We ran PBEsol on r2SCAN+rVV10 geometries on a vacuum-separated ZrO₂ (111) slab containing 6 cation planes and constructed from the non-centrosymmetric orthorhombic structure (space group Pca2_1) (polar axis c, with 1 × (OH⁻ added on the positive face and H⁺ added on the negative face), doped with 1 Sr for Zr and 1 O vacancy per 46 Å² cell, dopants in the outermost cation layer at the polarization's positive face) (remark: the same calculation in r2SCAN+rVV10 missed its lab check; includes a lasting rearrangement of the host; the doped film is only metastable with the dopants in the middle) and found that its E_seg relative to the middle of the film (negative means favorable) is -2.672 eV per Sr. When a free-standing (101) film of 6 cation layers cut from tetragonal (P42/nmc) Hf0.5Zr0.5O2 (indexed on a 3.6 × 3.6 × 5.2 Å cell, Hf and Zr in alternate planes, with 2 H2O taken up on each face, doped with 1 Sr for Hf and 1 O vacancy per 45 Å² cell, dopants in the outermost cation layer at the face with the higher vacuum level before doping) is calculated with r2SCAN+rVV10 (remark: this method missed its lab check), the E_seg relative to the middle of the film (negative means favorable) is -1.584 eV per Sr.